Simulation summary

Compound & System & Theory & Remark & Result \\
\hline
non-crystalline In–Ga–Zn oxide with [In]:[Ga]:[Zn] = 2:1:3 & O atom (neighbours Ga at 1.91 Å (which has 4 O), Zn at 2.02 Å (4 O), Zn at 2.07 Å (4 O), In at 2.21 Å (6 O)), pristine, quenched model 3, 1 eV broadening, energies calibrated against the measured ZnO peak & r2SCAN with a full core hole & such values missed their lab check; a learned potential made the glass & O K-edge absorption threshold (taken at a cross-section of 0.25 Mb) 532.32 eV; centre of gravity of the oxygen K-edge X-ray absorption spectrum over 528–548 eV 538.32 eV; O K-edge XAS peak position (1st of 2 peaks) 534.3 eV; energy position of oxygen K-edge XANES peak 2 of 2 536.9 eV \\
a-GaZnO (Ga:Zn = 5:1) & O atom (neighbours Ga at 1.83 Å (which has 4 O), Ga at 1.89 Å (5 O), Ga at 1.93 Å (3 O); 3.0 Å from the defect) at an O vacancy (charge 0; the missing O was bonded to 3 Ga; nearest metals Ga at 1.5 Å, Ga at 1.6 Å, Ga at 2.3 Å, Ga at 3.4 Å and Ga at 3.4 Å), broadening = 1 eV, energy calibrated to expt. ZnO peak & r2SCAN with a full core hole & such values missed their lab check; a learned potential made the glass & O K-edge absorption threshold (taken at a cross-section of 0.25 Mb) 532.97 eV; centre of gravity of the oxygen K-edge X-ray absorption spectrum over 528–548 eV 539.01 eV; O K-edge XAS peak position (1st of 3 peaks) 534.9 eV; energy position of oxygen K-edge XANES peak 2 of 3 539.8 eV; energy position of peak 3 of 3 in the O K-edge absorption spectrum 546.7 eV \\
amorphous InGaZnO4 & O atom (neighbours In at 2.05 Å (which has 5 O), In at 2.10 Å (5 O), In at 2.15 Å (5 O)), defect-free, quenched sample 4, 1 eV broadening, energy scale calibrated to ZnO's measured peak & LAK with a full core hole on r2SCAN geometries & such values missed their lab check; a learned potential made the glass & O K-edge absorption threshold (taken at a cross-section of 0.25 Mb) 531.23 eV; centre of gravity of the oxygen K-edge X-ray absorption spectrum over 528–548 eV 538.15 eV; O K-edge XAS peak position (1st of 5 peaks) 532.8 eV; energy position of oxygen K-edge XANES peak 2 of 5 535.8 eV; energy position of peak 3 of 5 in the O K-edge absorption spectrum 538.2 eV; photon energy of the 4th of 5 absorption maxima at the oxygen K edge 540.5 eV \\
amorphous In-Zn oxide (In:Zn = 1:1) & O atom (neighbours In at 2.05 Å (which has 4 O), In at 2.06 Å (5 O), In at 2.15 Å (6 O); 3.3 Å from the defect) at an O vacancy (charge +2; the missing O was bonded to 4 In; nearest metals In at 2.3 Å, In at 2.5 Å, In at 2.7 Å, In at 2.8 Å and Zn at 3.1 Å), 1 eV broadening, energy scale calibrated to ZnO's measured peak & LAK with a full core hole on r2SCAN geometries & such values missed their lab check; a learned potential made the glass; includes a lasting rearrangement of the glass & O K-edge absorption threshold (taken at a cross-section of 0.25 Mb) 530.83 eV; centre of gravity of the oxygen K-edge X-ray absorption spectrum over 528–548 eV 538.03 eV; O K-edge XAS peak position (1st of 4 peaks) 532.9 eV; energy position of oxygen K-edge XANES peak 2 of 4 537.8 eV; energy position of peak 3 of 4 in the O K-edge absorption spectrum 539.4 eV; photon energy of the 4th of 4 absorption maxima at the oxygen K edge 543.8 eV \\
a-GaZnO (Ga:Zn = 2:1) & O atom (of a hydroxyl; neighbours Ga at 1.86 Å (which has 4 O), Zn at 1.93 Å (4 O); H at 1.001 Å; 1.0 Å from the defect) at interstitial H (charge +1; as a hydroxyl; nearest metals Zn at 2.3 Å, Ga at 2.4 Å, Zn at 2.6 Å, Zn at 2.8 Å and Ga at 3.1 Å), broadening = 1 eV, energy calibrated to expt. ZnO peak & r2SCAN with a full core hole & such values missed their lab check; a learned potential made the glass & O K-edge absorption threshold (taken at a cross-section of 0.25 Mb) 533.96 eV; centre of gravity of the oxygen K-edge X-ray absorption spectrum over 528–548 eV 539.88 eV; energy position E$_{max}$ of the only O K-edge XAS maximum 540.0 eV \\
a-InGaO (In:Ga = 1:2) & O atom (neighbours Ga at 1.83 Å (which has 4 O), Ga at 1.93 Å (5 O), In at 2.11 Å (5 O)), pristine, quenched model 7, 1 eV broadening, energies calibrated against the measured ZnO peak & r2SCAN with half a core hole & such values missed their lab check; a learned potential made the glass & O K-edge absorption threshold (taken at a cross-section of 0.25 Mb) 532.25 eV; centre of gravity of the oxygen K-edge X-ray absorption spectrum over 528–548 eV 539.23 eV; O K-edge XAS peak position (1st of 4 peaks) 534.6 eV; energy position of oxygen K-edge XANES peak 2 of 4 537.0 eV; energy position of peak 3 of 4 in the O K-edge absorption spectrum 539.4 eV; photon energy of the 4th of 4 absorption maxima at the oxygen K edge 545.0 eV \\